DFT results

compound, space group, case, theory, site-averaged S 2p3/2 BE (initial-state approximation) [eV], maximum S 2p3/2 BE difference between sites (initial-state estimate) [eV]
copper zinc silicon sulfide, No. 113, element: S, "r2SCAN, initial state alone", 161.89, 0.67